{"formula": "CuNaS", "sg": "R3m, No. 160", "xc": "r2SCAN with the gap of HSE06, with independent particles", "highest principal long-wave refractive index": 2.48, "energy of the single oscillator that stands for its dispersion [eV]": 4.0}
{"formula": "silicon dioxide", "sg": "P61, No. 169", "xc": "DFT (r2SCAN)", "density [g/cm³]": 2.22, "energy above competing phases [meV/atom]": 7, "observed": "SiO2 (phase not stated): density 2.65 g/cm³ (crystalline)"}